{"compound": "W2C (ditungsten carbide)", "space_group": "P-31m, trigonal", "system": "Na diffusion via vacancies, substituting for W, as a complex with a vacant W site", "method": "DFT (r2SCAN)", "net atomic charge of Na from Bader analysis, lowest-energy state [e]": 0.79, "local magnetic moment on Na in the most stable configuration [μ_B]": 0, "ground-state relaxation volume [Å³]": -3.0, "shortest Na–C interatomic distance in the most stable configuration [Å]": 2.26, "shortest Na–W interatomic distance in the most stable configuration [Å]": 2.79}
{"compound": "tetragonal tin monoxide", "system": "Na dopant on a Sn site adjacent to a H interstitial (Na_Sn–H_i), charge 0, atom: Na with 4 O at 2.23 to 2.44 Å and 1 H at 2.34 Å, part of the defect", "method": "DFT (r2SCAN)", "ground-state Bader charge of Na [e]": 0.86}
{"compound": "RhSi (rhodium silicide)", "space_group": "Pnma, orthorhombic", "system": "Na diffusion via vacancies, substitutional on the Si site, paired with a Si vacancy, b < a < c setting", "method": "DFT (r2SCAN)", "Bader atomic charge of sodium in the transition-state configuration [e]": 0.74, "μ(Na) at the transition state [μ_B]": 0, "defect relaxation volume in the saddle-point configuration [Å³]": 4.1, "shortest Na-Rh interatomic distance at the saddle point [Å]": 2.45, "shortest Na-Si interatomic distance at the saddle point [Å]": 2.52}
{"compound": "Mo2C (dimolybdenum carbide)", "space_group": "Pbcn, orthorhombic", "system": "migration of the Na interstitial, axes a < c < b", "method": "DFT (r2SCAN)", "net atomic charge of Na from Bader analysis, lowest-energy state [e]": 0.69, "local magnetic moment on Na in the most stable configuration [μ_B]": 0, "ground-state relaxation volume [Å³]": 12.9, "shortest Na–Mo interatomic distance in the most stable configuration [Å]": 2.34, "shortest Na–C interatomic distance in the most stable configuration [Å]": 2.36}